formula; symmetry; system; theory; result
RhCu4; I4/m, No. 87; -; PBEsol+DMFT; "long-time d-shell moment in the paramagnet (maximum over sites) 0.093 Bohr magnetons; maximum instantaneous local moment of a d shell 1.097 Bohr magnetons; m*/m_band 1.109"
VSnO4; Cmmm; 1 + 1 superlattice; LAK; total magnetic moment per atom 0.2 μB per atom
Y2SnGe; Amm2, No. 38; 1 + 1 superlattice; PET-MAD-S 1.6 (machine-learned potential); "Voigt–Reuss–Hill shear modulus 44.79 GPa; Hill-averaged Young's modulus 109.5 GPa; Γ-point frequency of the computational cell's topmost phonon branch 189.6 cm-1; isotropic Poisson ratio (VRH) 0.223; vL (polycrystal) 4.559 km/s; transverse acoustic velocity vT in polycrystalline form 2.723 km/s"
LaRuIrAsSi; P4mm, No. 99; 2 + 2 superlattice; HSE; average DOS within approximately ±0.4 eV of the Fermi level 0.330 states/eV per atom
Mg4S2SeTe; P-4m2; -; PET-OMat-S (machine-learned potential); "stiffness matrix element C44 19.70 GPa; Γ-point frequency of the computational cell's topmost phonon branch 355.2 cm-1; isotropic Poisson ratio (VRH) 0.356; vL (polycrystal) 4.737 km/s; transverse acoustic velocity vT in polycrystalline form 2.240 km/s; Debye temperature from elastic constants 251.4 K"
Ba2Mg4CoPt; Amm2, No. 38; 1 + 1 superlattice; MACE-MPA-0 (machine-learned potential); ΔEf -0.2 eV atom⁻¹
Fe2CoGa4; I4/mmm, No. 139; -; PET-OMat-S (machine-learned potential); ΔEf -0.1 eV atom⁻¹
MgLaNdCoCd; Pmmm; 1 + 1 superlattice; PET-OMat-S (machine-learned potential); ΔEf -0.1 eV atom⁻¹
CsGdSeS; P2/m; 1 + 1 superlattice; HSE; theoretical Eg 2.4 eV
BaSrAu2P2; Pmm2; 2 + 2 superlattice; SevenNet-l3i5 (machine-learned potential); cell volume per atom 25 Å³/atom
Ta2Si (ditantalum silicide); I4/mcm, No. 140; -; r2SCAN+SOC; cell volume per atom 16 Å³/atom
Rh3Ir; P63/mmc; -; LDA (VWN); average DOS within approximately ±0.4 eV of the Fermi level 1.521 states/eV per atom